{"formula": "NaLiPb2Te3", "sg": "R3m", "xc": "DFT (r2SCAN)", "E_form [eV/atom]": -0.75}
{"formula": "Nb4VTe4", "sg": "I4/m", "xc": "DFT (r2SCAN)", "E_form [eV/atom]": -0.46}
{"formula": "CaB8O6", "sg": "P-3", "xc": "DFT (r2SCAN)", "E_form [eV/atom]": -1.67}
{"formula": "Ba2AgGa", "sg": "Amm2", "xc": "DFT (r2SCAN)", "E_form [eV/atom]": -0.32}